DFT results

[PBE0-D3(BJ)//ωB97X-D3(BJ)] gas-phase ion-pair formation e⁻ + Nb(NtBu)Br → NbBr⁻ + NtBu⁺ (rearranged) + e⁻ (remark: not checked against measurements; a ground state's spin is unsure): thermochemical onset at 0 K = 9.99 eV
[scalar-relativistic CCSD(T)] single gas-phase pair of neutral Ti and Mn atoms, lowest electronic state found, relative to the separate atoms (remark: not checked against measurements): interaction potential at an internuclear distance of 1.2 Å = 15.08 eV
[B3LYP-D4/C-PCM] second transition state in the aqueous cleavage of the Si-H bond of Si(OSiH3)2(SiH3)-H (a cluster model of silicon's native oxide) by HF2⁻, 3 further explicit waters, etchant at 1 mol/L, associative path; at this point: Si-F forms, Si-O breaks and H transfer: Si–H distance to the leaving group = 1.473 Å, magnitude of the unstable-mode frequency = 56 cm^-1, interatomic distance r(Si-F) for the developing bond = 3.501 Å, angle θ between the incipient bond and the bond to the leaving group (LG) = 119 degrees
[r2SCAN-D4//rev-vdW-DF2] solid Zr(C9H19O4Si2)2(OSiMe3)2 (C9H19O4Si2 has SMILES C[Si](C)(C)OC(=O)C=C([O-])O[Si](C)(C)C), molecular crystal, space group C2/c, 2 formula units per primitive cell (remark: the same calculation in rev-vdW-DF2 missed its lab check on differences between like compounds; melting and decomposition are ignored; this method overstates metal-organics' vapor pressures, on average over tenfold; the volume may be wrong, to judge by measurements): base-10 logarithm of the vapor pressure in Pa at 25 °C = -1.7, base-10 logarithm of the vapor pressure in Pa at 75 °C = 1.8, base-10 logarithm of the vapor pressure in Pa at 125 °C = 4.5, base-10 logarithm of the vapor pressure in Pa at 175 °C = 6.5, sublimation temperature T_sub at a vapour pressure of 1 mmHg = 353 K